With harmonic transition-state theory on RPBE//rev-vdW-DF2, we obtain for the elementary step AlH(CH₃)₂F* + * → Al(CH₃)₂F* + H* on Al₃Ti(110) with Al termination a log₁₀ of the forward rate constant k_f (s⁻¹) at 200 °C of 8.0, a log₁₀ of the forward rate constant k_f (s⁻¹) at 300 °C of 8.7, a log₁₀ of the forward rate constant k_f (s⁻¹) at 400 °C of 9.2 and a 300 °C reverse rate constant per site at unit coverages, log10(k/s⁻¹) of 11.3.
Calculations on Li₂PtIn in F4̄3m with GGA-PBEsol yield an a-axis lattice constant of 6.2933 Å.
With rev-vdW-DF2, we obtain for CoH(PF₃)₂(ads) on CoSi₂(111) with Si termination a Bader charge on the adsorbate (net) of -0.27 e, a ΔΦ (after minus before adsorption) at one adsorbate per 1.12 nm² of 0.03 eV and a highest unscaled harmonic adsorbate frequency ω_max of 1149 1/cm.
Calculations on Ir(EtCp)(cod) adsorbed on Al/Ir-terminated IrAl(110) precovered with 4.5 Al per nm² (1.79 nm² cell, cod: 1,5-cyclooctadiene) with optB88-vdW//rev-vdW-DF2 (remark: the same calculation in rev-vdW-DF2 missed its lab check on clean surfaces) yield a chemisorption or physisorption energy (negative if bound) of -3.02 eV.
Calculations on interstitial H near the interface of Si₃N₄ on the polar faces of Al₀.₂₅Ga₀.₇₅N (1.7 Å into the amorphous Si3N4 from interface 1, the metal face, (0001), of Al0.25Ga0.75N against Si3N4, bonded to 1 N at charge +1, bonded to 1 Ga at charge -1) with TASK (remark: one site in one model; the defect moves or rebonds away from this site; the same calculation in HSE06 missed its lab check) yield an ε(+1/-1) − E_VBM, Al₀.₂₅Ga₀.₇₅N of 2.63 eV.
With r²SCAN with HSE06 band edges, we obtain for a phosphorus interstitial defect (Pᵢ) in quartz (SiO₂) in P3₂21 (in the growth that favours it most, with chemical potentials relative to the elements of 0 eV for P) (remark: a lower state may be missing; an unsure finite-size correction; not checked against measurements) a defect formation energy ΔH_D,q (q = +3, E_F = E_V) of -3.28 eV and a defect formation energy ΔH_D,q (q = +2, E_F = E_V) of -1.47 eV.
Calculations on the gas-phase dissociative electron attachment e⁻ + Al(nPr)Cl2 → Al(nPr)Cl⁻ + Cl with ωB97M-V//ωB97X-D3(BJ) (remark: not checked against measurements) yield a thermodynamic energy threshold E_thr at 0 K of 3.57 eV.
Calculations on single Al atom on freestanding 1H-phase TaS₂ monolayer with two S vacancies on opposite faces at nearest sites (where it lands) with rev-vdW-DF2 yield a net Bader charge of Al of 1.08 e, a Hirshfeld atomic spin moment, Al of 0.00 μB, a net magnetic moment (spin) of 0 μB, a shortest aluminum–sulfur distance of 2.31 Å and a shortest aluminum–tantalum distance of 2.69 Å.
Calculations on the reaction O-H* + MoCl5 → O-MoCl4* + HCl at a full inhibitor layer of acetic acid (bound by AcOH + OH* → C2H3O2* + H2O; 4.1 per nm²), less one molecule per cell, on amorphous TiO₂ with 4.1 OH per 100 Å² of surface (1.46 nm² cell, gas at 10 Pa) with transition-state theory on HSE06-D3(BJ)//r²SCAN+rVV10 (remark: not checked against measurements; from a constrained structure, not a true saddle; one patch of a glass that a learned potential made; with estimated vibrations) yield an E_a(from adsorbed state, 400 °C) in the Arrhenius rate law of 0.08 eV, a log10(k/s⁻¹) from the adsorbed state at 400 °C of 12.6 and a base-10 logarithm of the reactive sticking coefficient, 400 °C of 0.0.
With RPBE on rescaled r²SCAN geometries, we obtain for Cl trapped at a vacancy of Ti in TiSi2 in Fddd (Cl next to 4 Ti and 6 Si, one Si atom moved from its own site to a site of Ti) (remark: not checked against measurements) an interstitial Cl–vacancy binding energy without zero-point correction (positive = attractive) of 2.66 eV and an energy released when the vacancy captures an interstitial Cl atom (positive if exothermic, with r²SCAN zero-point correction) of 2.66 eV.
With optB86b-vdW, we obtain for 1L-HfSe₂ on polar 1L-Ga₂Se₃ (α-In₂Se₃ type) (1×1 on 1×1 cells, the polar layer strained to fit, the polar layer's dipole towards HfSe2, which lies on its fourfold side) (remark: not checked against measurements; rough, as the gap is nearly or fully closed) an interlayer binding energy E_b of 21.54 meV/Å^2 and a vertical separation between the closest atomic planes of neighboring layers of 3.080 Å.
Calculations on the gas-phase ion-pair formation e⁻ + nBuOH → CH3CH2CH2CH2O⁺ (rearranged) + H⁻ + e⁻ (parent molecule: 1-butanol) with CCSD(T)//ωB97X-D3(BJ) (remark: not checked against measurements) yield a thermodynamic energy threshold E_thr at 0 K of 9.78 eV.